DFT-r2SCAN run on Co2AlGe2 (No. 164), (0001) biaxial strain, ε = +2% finished: density of electronic states g(E) within roughly 0.2 eV on either side of the Fermi level = 0.369 states/eV per atom, energy difference ΔE with respect to the unstrained lattice = 8.075 meV/atom, mean biaxial stress (tension positive) = 4.846 GPa
DFT-PBEsol run on YRh2PtB (No. 123) finished: lattice parameter a = 4.189 Å, cell parameter along the c axis = 4.173 Å, ρ_calc = 11.36 g/cm^3, mean nearest-neighbour (NN) spacing = 2.263 Å
r2SCAN+rVV10 run on YbPt2Si2 (No. 139) (remark: doubtful: the average over energy may be far from the value at the Fermi level itself, and can even change the other way) finished: density of electronic states g(E) within roughly 0.2 eV on either side of the Fermi level = 1.220 states/eV per atom
DFT-PBEsol run on NaAg3ZrTe4 (P-43m) finished: mean atomic volume = 31.3 Å³/atom
DFT-PBEsol run on NaCu2PSeS3 (Cm) finished: vt (polycrystal) = 2.271 km/s, Debye temperature from elastic wave velocities = 284.0 K
DFT-HSE06 run on La4InAgS8 (No. 216) finished: theoretical VBM–CBM gap = 1.63 eV
DFT-r2SCAN run on Ba4Mn4Sn3Ge (No. 107) (remark: not the ground state; without LO-TO splitting) finished: maximum zone-center phonon frequency (no LO-TO splitting) = 174 cm^-1
DFT-PBEsol run on BaPbTe2 (No. 166) finished: K0 = 38 GPa
DFT-r2SCAN run on SrPbS2O8 (No. 164) finished: mean atomic volume = 16.1 Å³/atom
DFT-r2SCAN run on TiPtSi (No. 216), at 6 GPa finished: theoretical smallest valence-to-conduction band gap at the same k-point = 2.120 eV
Stillinger-Weber (force field) run on CdHg4Se5 (I-4) finished: K0 = 52 GPa
AM05 run on SrIr2As2 (No. 139) finished: mean atomic volume = 19.7 Å³/atom